Simulation summary

LDA run on In2S2Te [I4_1md] finished: reciprocal of the direction-averaged inverse hole effective mass = 2.004 m_0
r2SCAN run on BaSrTi2O6 [P4/mmm] finished: electron effective mass = 0.62 m_0
SevenNet-0 (machine-learned potential) run on PtAgCu2 [P2/m], +1% biaxial strain in the (001) plane finished: volume = 15 Å³ per atom
PBEsol run on VSnSe3S, sheet, -1.6% biaxial strain in its plane finished: mean NN distance = 2.443 Å, thickness t measured between outermost atomic centres = 3.125 Å, minimum distance from S to its nearest neighbors = 2.293 Å, longest S bond length in the first coordination shell = 2.293 Å